r2SCAN run on B2 rhodium aluminide in Pm-3m finished: density of states N(E) averaged over approximately E_F ± 0.4 eV = 0.296 states/eV per atom, Voigt–Reuss–Hill shear modulus = 113.9 GPa, E_Hill = 290.8 GPa, elastic modulus C11 = 355.3 GPa, elastic modulus C12 = 146.7 GPa, elastic modulus C44 = 120.9 GPa
HSE06 run on Sr2IrAuIn4 in Amm2, neutral Au vacancy, 32-atom cell finished: density of states N(E) averaged over approximately E_F ± 0.4 eV = 0.410 states/eV per atom
r2SCAN+SOC run on monoclinic WAl4 in Cm, Sn at the Al position (Sn_Al) (site 2 of 7), 1 of 24 replaced finished: density of states N(E) averaged over approximately E_F ± 0.4 eV = 0.248 states/eV per atom
HSE06 run on orthorhombic MoPd7Rh in Fmm2 finished: density of states N(E) averaged over approximately E_F ± 0.4 eV = 0.667 states/eV per atom
mTASK run on Zr3N2 in C2/m finished: density of states N(E) averaged over approximately E_F ± 0.4 eV = 0.375 states/eV per atom
HSE06 run on orthorhombic Mn5Co6Ge in Immm, neutral Ge antisite on the Mn site (Ge_Mn) (site 2 of 3), simulation box of 24 atoms finished: density of states N(E) averaged over approximately E_F ± 0.4 eV = 0.288 states/eV per atom, spin polarisation near the Fermi level = -7.60 %, net μ_spin per cell = 50.39 μB, highest spin magnetic moment among all atomic sites = 3.644 μB
PBEsol run on tetragonal Sr2Ag4SbAs3 in P-4m2 finished: density of states N(E) averaged over approximately E_F ± 0.4 eV = 0.239 states/eV per atom
HSE06 run on cubic HfFe4Pd in F-43m finished: density of states N(E) averaged over approximately E_F ± 0.4 eV = 0.504 states/eV per atom, spin polarisation near the Fermi level = -32.99 %, highest spin magnetic moment among all atomic sites = 2.951 μB
HSE06 run on tetragonal Ir2CoNi in I4/mmm, Pt at the Ni position (Pt_Ni), 1 of 8 replaced (remark: doubtful: the cell isn't fully relaxed) finished: density of states N(E) averaged over approximately E_F ± 0.4 eV = 0.485 states/eV per atom, spin polarisation near the Fermi level = -15.71 %, net μ_spin per cell = 40.7 μB, highest spin magnetic moment among all atomic sites = 2.421 μB
PBEsol run on Hf4Ti4C5 in R3m (remark: doubtful: the average over energy may be far from the value at the Fermi level itself, and can even change the other way) finished: density of states N(E) averaged over approximately E_F ± 0.4 eV = 0.471 states/eV per atom
PBEsol run on Nb2W5Mo5 in C2/m finished: density of states N(E) averaged over approximately E_F ± 0.4 eV = 0.493 states/eV per atom
r2SCAN-L run on tetragonal ZrTa4C5 in I4/mmm, neutral vacant Zr site (Va_Zr), simulation box of 50 atoms finished: density of states N(E) averaged over approximately E_F ± 0.4 eV = 0.285 states/eV per atom